DFT results

At the PET-OMAD-S (machine-learned potential) level, orthorhombic copper barium tin selenide (Ama2) (-1.6% biaxial strain in the (100) plane) shows a strain energy of 2.471 meV per atom and a mean in-plane stress (negative in compression) of -0.982 GPa.
At the DFT-PBEsol level, MoSi2-type Au$_2$Al shows a V/N of 16.3 A^3/atom.